DFT results

Sr2Cu2MgZrSe6 in P21/c, (10-1) surface, against: TiO2 / DFT-r2SCAN (remark: about 1.0 eV more on a face of like energy) / semilocal ionisation energy: 4.19 eV / semilocal electron affinity: 3.40 eV
orthorhombic Al4Si3O12 in I222, #23 / r2SCANh / volume: 9.0 Å³ per atom
trigonal BSe (boron monoselenide) in P-3m1, #164 / DFT-HSE06 / calculated band gap: 2.68 eV
PaO(BO3) in P-1 / DFT-r2SCAN / volume: 15.0 Å³ per atom
monoclinic ordered Ge0.5Si0.5O2 in C2, #5 / DFT-r2SCAN / shear modulus: 30 GPa / Young's modulus: 67 GPa
tetragonal Ba5Zn3O in P4/nmm, #129 / r2SCAN+rVV10 / calculated band gap: 0.00 eV
rhombohedral NaLiSc2Te4 in R-3m, #166 / the study of doping limits (r2SCAN+rVV10, against HSE06's band edges) / p-type doping limit above the valence-band top: -0.13 eV / n-type doping limit below the conduction-band bottom: -0.38 eV
Li2Hf5B8 in P-3m1 / DFT-PBEsol / bulk modulus: 97 GPa
tetragonal Rh2HfGa (1 1 2) surface in I4/mmm, #139 / DFT-r2SCAN / surface energy: 1.77 J/m²
monoclinic AgZn7Ta16O48 (0 1 0) surface in C2/m, #12 / DFT-r2SCAN / surface energy: 1.10 J/m²
triclinic Cs8Na2In2OS7 in P1, #1 / derived from HSE06, and from the study of self-trapping (r2SCAN+rVV10, with the carrier's self-interaction removed), with any spin-orbit correction / calculated band gap, with any spin-orbit shift, less the depth of the self-trapped hole's level: 2.30 eV
tetragonal MoGeSi (0 0 1) surface in P4/nmm, #129 / DFT-r2SCAN / surface energy: 1.52 J/m²
cubic InI (indium(I) iodide) in Fm-3m, #225 / DFT-HSE06 / density: 4.60 g/cm³ [measured: InI (orthorhombic, Cmcm): density = 5.31 g/cm³ (298 K)]
Mg31Zn8RuO40 in P4/m, interstitial H / the study of a defect (r2SCAN, against HSE06's band edges) / defect's formation energy in mid-gap, under the growth that favours it: 3.29 eV
tetragonal LiMgOF in P4/mmm, #123 / DFT-r2SCAN / shear modulus: 96 GPa / Young's modulus: 228 GPa
tetragonal W5Si6 (1 1 0) surface in I4/mmm, #139 / DFT-r2SCAN / surface energy: 2.40 J/m²
MnAl in Pmma / DFT-r2SCAN / spin polarisation of the current, negative for the minority spin: 0.00 % / lowest plasma frequency of any direction: 2.71 eV / highest plasma frequency of any direction: 3.05 eV / resistivity times mean free path: 20.7 10⁻¹⁶ Ω m² / resistivity times mean free path, along the best axis: 19.2 10⁻¹⁶ Ω m² / resistivity times mean free path, along the worst axis: 22.8 10⁻¹⁶ Ω m²
Hf5Si3N in P63/mcm, (0001) surface / DFT-r2SCAN / surface energy: 2.25 J/m²
monoclinic ThB4O8 (1 1 0) surface in C2/m, #12 / DFT-r2SCAN / surface energy: 0.79 J/m²
CaAu2Ge2 in I4/mmm / DFT-r2SCAN / density: 9.41 g/cm³ / energy above competing phases: 40 meV/atom / cohesive energy: 3.79 eV/atom / states at Fermi level: 0.28 per eV per atom [measured: density = 9.58 g/cm³ (ThCr2Si2 type, X-ray density, X-ray diffraction)]
trigonal CsLu3Zr2N6 in P-3m1, #164 / DFT-r2SCAN / formation energy: -1.76 eV per atom
Li3HfSnN3 in P3m1 / r2SCAN+rVV10 / net magnetic moment: 0.00 μB per atom
hexagonal AlGeTe in P63mc, #186 / vdW-DF3-opt2 / net magnetic moment: 0.00 μB per atom
monoclinic Zn2P2S6 (zinc phosphorus trisulfide) in C2/m, #12 / r2SCAN+rVV10 / barrier to sliding: 1.16 meV/Å²